UKF₆ (R3̄) | N12 (remark: without LO-TO splitting) | maximum zone-center phonon frequency (no LO-TO splitting) 598 cm-1
Pt₂Co₂Hf₃Si₅ (Pmm2) | MACE-MPA-0 (machine-learned potential) (remark: without LO-TO splitting) | maximum zone-center phonon frequency (no LO-TO splitting) 368 cm-1
Al₃Ta₅ (I4/mcm) | PET-MAD-S 1.6 (machine-learned potential) (remark: without LO-TO splitting) | maximum zone-center phonon frequency (no LO-TO splitting) 481 cm-1
Pt₄LaSi (Cmmm) | PBEsol (remark: without LO-TO splitting) | maximum zone-center phonon frequency (no LO-TO splitting) 289 cm-1
MoPdSi (Pnma) | r2SCAN (remark: without LO-TO splitting) | maximum zone-center phonon frequency (no LO-TO splitting) 398 cm-1
PtLa₂P₂ (P6₃/mmc) | SevenNet-l3i5 (machine-learned potential) (remark: without LO-TO splitting) | maximum zone-center phonon frequency (no LO-TO splitting) 223 cm-1
Al₃Ti₄ (P6/mmm) | EAM (force field) (remark: doubtful: it relaxed to a cell whose proportions differ from the given one's by over 8%; without LO-TO splitting) | maximum zone-center phonon frequency (no LO-TO splitting) 410 cm-1
Mn3FePd4 (P4/mmm) | PBEsol (remark: not the ground state; without LO-TO splitting) | maximum zone-center phonon frequency (no LO-TO splitting) 242 cm-1
Pb₃Mg₂Se₄Te (Imm2) | MACE-MPA-0 (machine-learned potential) (remark: without LO-TO splitting) | maximum zone-center phonon frequency (no LO-TO splitting) 243 cm-1
CuCo₂ (P3̄m1) | MACE-MPA-0 (machine-learned potential) (remark: without LO-TO splitting) | maximum zone-center phonon frequency (no LO-TO splitting) 246 cm-1
C₂H₅F₆N₂Bi (P2₁/c) | rVV10 (remark: without LO-TO splitting) | maximum zone-center phonon frequency (no LO-TO splitting) 3282 cm-1
YTaN2O (P3221) | PBEsol (remark: without LO-TO splitting) | maximum zone-center phonon frequency (no LO-TO splitting) 917 cm-1